Calculated properties

## In₂AlPSb₂ (Cm, monoclinic), -0.8% (001) biaxial strain
PET-OMAD-S (machine-learned potential) results
volume: 28.9 Å3/atom

## YInF₆ (P4/mmm, tetragonal)
GW (G0W0 from PBEsol) results
computed smallest direct gap: 8.815 eV

## GaAl2B2N5 (R3m), on the lattice of InAl2B2N5
DFT-PBEsol results
hole eff. mass (directional harmonic avg.): 0.637 m0

## ordered Sn₀.₅Si₀.₅O₂ (Pc, monoclinic), +4.5% (001) biaxial strain
DFT-r2SCAN results
effective mass of electrons: 0.59 m0